Calculated properties

* CaMgC3 (Pmn21): HSE06 average distance from Ca to its 5 nearest neighbors 2.498 angstrom
* Ca2WO5 (C2): r2SCAN average distance from Ca to its 5 nearest neighbors 2.322 angstrom